{"formula": "orthorhombic SrSeS", "sg": "No. 65", "case": "superlattice with a 1 + 1 repeat", "xc": "DFT-r2SCAN", "conduction-band effective mass [m_0]": 0.74}
{"formula": "Mg3AsP", "sg": "P3m1", "case": "1 + 1 superlattice", "xc": "GLLB-SC", "conduction-band effective mass [m_0]": 0.35}
{"formula": "Sn2GeSiO8", "sg": "I-4", "xc": "DFT-PBEsol", "conduction-band effective mass [m_0]": 0.21}
{"formula": "rhombohedral Bi₂ScAlO₆", "sg": "No. 160", "case": "superlattice with a 1 + 1 repeat", "xc": "DFT-PBEsol", "conduction-band effective mass [m_0]": 0.39}
{"formula": "A-type yttria", "sg": "No. 164", "xc": "DFT-r2SCAN", "conduction-band effective mass [m_0]": 0.79}
{"formula": "rocksalt calcium selenide", "sg": "No. 225", "xc": "DFT (LDA)", "conduction-band effective mass [m_0]": 0.37}
{"formula": "wurtzite CdS", "sg": "P63mc", "experiment": "electron mass = 0.21 m_e (average weighted mass)", "xc": "DFT-PBEsol", "conduction-band effective mass [m_0]": 0.12}
{"formula": "orthorhombic Al₃PSb₂", "sg": "No. 44", "xc": "PBE+D3(BJ)", "conduction-band effective mass [m_0]": 0.37}
{"formula": "tetragonal GaAlAsP", "sg": "No. 115", "case": "superlattice with a 2 + 2 repeat", "xc": "DFT-PBEsol", "remark": "doubtful", "conduction-band effective mass [m_0]": 0.17}
{"formula": "tetragonal Li₂SrTa₂O₇", "sg": "No. 139", "xc": "revPBE", "conduction-band effective mass [m_0]": 0.42}
{"formula": "Ga2ScAlAs4", "sg": "Pc", "case": "2 + 2 superlattice", "xc": "DFT-PBE", "conduction-band effective mass [m_0]": 0.07}
{"formula": "hexagonal LaTeF", "sg": "No. 186", "xc": "rSCAN", "remark": "doubtful", "conduction-band effective mass [m_0]": 1.44}
{"formula": "tetragonal Sr₂SeS", "sg": "No. 123", "case": "superlattice with a 3 + 3 repeat", "xc": "DFT-PBE", "remark": "doubtful", "conduction-band effective mass [m_0]": 0.41}
{"formula": "trigonal MoWSSe₃", "sg": "No. 156", "case": "superlattice with a 1 + 1 repeat", "xc": "PBE+D3(BJ)", "conduction-band effective mass [m_0]": 0.53}
{"formula": "hexagonal yttrium scandate (YScO₃)", "sg": "No. 194", "xc": "DFT-PBE", "conduction-band effective mass [m_0]": 0.93}
{"formula": "Cs2PtC2", "sg": "P-3m1", "xc": "DFT-r2SCAN", "conduction-band effective mass [m_0]": 0.33}
{"formula": "SnGeTeSe", "sg": "Pm", "xc": "DFT (LDA)", "remark": "doubtful: the gap is so narrow that the bands may be inverted", "conduction-band effective mass [m_0]": 0.18}
{"formula": "SnGe3S2Se2", "sg": "Pm", "xc": "DFT (LDA)", "conduction-band effective mass [m_0]": 0.18}
{"formula": "chalcopyrite magnesium germanium arsenide", "xc": "DFT-PBEsol", "conduction-band effective mass [m_0]": 0.07}
{"formula": "cubic KTlTeCl₆", "sg": "No. 216", "case": "superlattice with a 1 + 1 repeat", "xc": "PW91", "conduction-band effective mass [m_0]": 0.45}
{"formula": "ferroelectric LiTaO3", "sg": "R3c", "xc": "DFT-PBEsol", "remark": "doubtful", "conduction-band effective mass [m_0]": 0.94}
{"formula": "trigonal Ga₂InN₃", "sg": "No. 156", "xc": "DFT-PBEsol", "conduction-band effective mass [m_0]": 0.07}
{"formula": "monoclinic ZnCdHg₂S₄", "sg": "No. 6", "case": "superlattice with a 3 + 3 repeat", "xc": "DFT-PBEsol", "remark": "doubtful: the gap is so narrow that the bands may be inverted", "conduction-band effective mass [m_0]": 0.05}
{"formula": "SnPbSSe", "sg": "Pmn21", "case": "4 + 4 superlattice", "xc": "rVV10", "conduction-band effective mass [m_0]": 0.28}